Calculated properties

ScTe (Fm-3m)
functional: r2SCAN, from the Fermi surface
mean free-carrier plasma frequency ωpl: 5.11 eV

Mg3In2Se6 (R3)
functional: r2SCAN+rVV10 with the gap of HSE06, with independent particles
largest principal refractive index at 1550 nm: 2.35

MgTe3O8 (P42/m)
functional: DD-r2SCANH with spin-orbit coupling
calculated VBM–CBM gap: 4.37 eV

Ba3BiO (Pm-3m), (100) surface plane
functional: r²SCAN
surface formation energy: 0.33 J/m2

PtTh3Te2 (C2/m)
functional: r2SCAN+rVV10
atomic volume: 30.7 Å³ per atom

SnVO4 (Cmmm)
functional: HSE06
remark: the magnetic order is undecided
magnetic moment: 0.17 Bohr magnetons per atom

Nd3BiO4Cl4 (Pmm2)
functional: HSE06
ΔEf: -2.73 eV/atom

ordered Hf0.8Zr0.2N (I4/m)
functional: r²SCAN
magnetic moment: 0.00 Bohr magnetons per atom